C₅Ti₂V₃ [C2/m] / r2SCAN with the coupling to phonons / linear specific heat coefficient γ_el (r2SCAN, incl. any SOC correction) 14.37 mJ/(mol K²)
Ag2Be6ScAlO10 [P-3m1] / r2SCAN / magnetic moment per atom 0.00 μB/atom
AgPbZrNbO6 [R3] / r2SCAN / computed VBM–CBM gap 2.96 eV
AlDy₂Ir₃ [R3̄m] / anisotropic Eliashberg theory in r2SCAN / anisotropic Eliashberg T_c (r2SCAN) 0.1 K
CuSbTe2 [Pnma] / HSE06+D3 / magnetic moment per atom 0.00 μB/atom
AlO₆TeY [P3̄1c] / r2SCAN with the gap of HSE06, with independent particles / highest principal refractive index n_max (λ → ∞) 1.84 / E_0 (Wemple-DiDomenico model) 11.5 eV
hafnium dioxide (HfO₂) [Pmn2₁], temperature: 300, grain: 20 / r2SCAN / lattice thermal conductivity along [001] at 300 K obtained by solving the BTE with r2SCAN force constants 14.46 W m-1 K-1 [expt.: HfO2 (phase not stated): thermal conductivity = 1.7 W/(m K) (typical insulator ceramic)]
B₃V [C2/m], (100)-oriented surface / r2SCAN / γ_surf 2.87 J/m²
orthorhombic lanthanum scandate, (001)-oriented surface / r2SCAN / γ_surf 1.31 J/m²
CuFe₂HO₄ [R3̄m] / r2SCAN+rVV10 / V/N 10.0 A^3/atom
potassium cuprate(III) (KCuO₂) [Cmcm], (100)-oriented surface / r2SCAN+U / γ_surf 0.30 J/m²
As₂Be₂LiNa [P4/nmm], temperature: 300 / Boltzmann equation in PET-MAD, on a structure that the potential relaxed and DFT didn't / MLIP-BTE fraction of phonon thermal conductivity arising from intermode tunneling at 300 K 3.32 % / four-phonon scattering rate normalized to the total rate for heat-carrying phonons at 300 K (BTE with MLP force constants) 9.7 % / κ-weighted median phonon MFP (MLIP, BTE, 300 K) 15.3 nm / κ_L along a at 300 K (MLIP, BTE) 8.41 W m-1 K-1 / κ_L along b at 300 K (BTE, MLIP) 8.41 W m-1 K-1 / lattice thermal conductivity κ_L in the c direction at 300 K from the phonon BTE with a machine learning interatomic potential 2.11 W m-1 K-1